DFT results

Task: estimate the DFT (PBEsol) result for TiTaNi2Si2 (space group No. 38).
Answer: Debye temperature from elastic wave velocities 362.1 K

Q: What does PET-OMAD-S (machine-learned potential) give for MgAl3Sc2Cd2 (space group No. 71)?
A: The Debye temperature from elastic wave velocities is 331.8 K.

Q: What does PET-OMat-S (machine-learned potential) give for ordered Rb0.25K0.75InSbH (space group No. 160)?
A: The Debye temperature from elastic wave velocities is 170.0 K.

Q: What does DFT (r2SCAN) give for ScNiGa2 (space group No. 63)?
A: The Debye temperature from elastic wave velocities is 431.7 K.